Computed values

Task: estimate the DFT-r2SCAN result for Cu self-diffusion along the Σ17 (410)[001] symmetric tilt grain boundary in fcc Cu (remark: this method missed its lab check; may depend on the cell's width).
Answer: migration barrier of the Cu self-interstitial (along [1-40]) 2.68 eV